DFT results

PBEsol predicts that the asymmetric (2 -3 5)/(-1 0 -1) boundary between MnP-type NiSi grains misoriented by 104° with oxygen in interstitial boundary sites (156 sites prescreened with a machine-learned potential, this one at rank 2 from the most stable, 0.79 solute atoms per square nanometre) (remark: not checked against measurements; may depend on the cell's size) has a segregation energy from its most stable site in bulk NiSi (negative if bound) of -2.45 eV.